Formula & Symmetry & Functional & Remark & Formation energy from the elements [eV/atom] \\
\hline
tetragonal Zr4PdAg & P4/mmm & mBEEF & doubtful: it includes the strain energy of another functional's geometry & -0.36 \\
monoclinic ordered CuMg0.5Zn0.5P2O7 & C2 & r2SCAN & - & -2.19 \\
Zr4Cu3AuAlGa3 & R3m & MACE-MPA-0 (machine-learned potential) & - & -0.35 \\
rhombohedral InSnBr3 & R-3 & PBEsol & - & -0.81 \\